K2BaSnI6 [R3], -0.8% uniaxial strain along [11-20] | DFT (r2SCAN) | V/N: 49.1 Å³ per atom
trigonal BeCd2Te3 [P3m1] | DFT (r2SCAN) (remark: without LO-TO splitting) | top zone-centre optical mode: 472 cm^-1
monoclinic Zn3AsI3 [Pm] | DFT (r2SCAN) | theoretical bandgap energy: 1.98 eV
orthorhombic LaLuAg2Cu2Zn6 [Imm2], (010) in-plane biaxial strain of +0.8% | r2SCAN+SOC | density of states within about 0.4 eV of the Fermi energy: 0.456 states/eV per atom
trigonal W2V4C5Si [P3m1] | DFT (r2SCAN) | D_calc: 8.835 g/cm³ | mean nearest-neighbour distance: 2.148 Å | lattice constant a: 2.863 Å | c lattice constant: 17.47 Å | first-shell ⟨d⟩ at the V site: 2.120 Å
orthorhombic Rh3NiGa2 [Cmmm] | DFT (r2SCAN) (remark: without LO-TO splitting) | top zone-centre optical mode: 250 cm^-1
cubic Cs3SO4Cl [P-43m] | MN15-L (remark: doubtful) | harmonic mean of the directional hole effective masses: 6.082 m_0
Cs2SrMgBr6 [Fm-3m] | hybrid DFT (HSE06) | formation energy per atom: -2.03 eV/atom
tetragonal Ba2HFCl2 [P-4m2], lattice fixed to that of Sr2HFCl2 | DFT-PBEsol (remark: without LO-TO splitting) | top zone-centre optical mode: 953 cm^-1
tetragonal YRu2P2 [I4/mmm], +3.38% shear deformation between [100] and [001] | r2SCAN-L | theoretical bandgap energy: 0.00 eV
GaSBr [Pmn21] | DFT (LDA) | formation energy per atom: -0.93 eV/atom
monoclinic ordered Ge0.25Si0.75 [P2/m], (010) in-plane biaxial strain of -1% | HISS | theoretical bandgap energy: 0.93 eV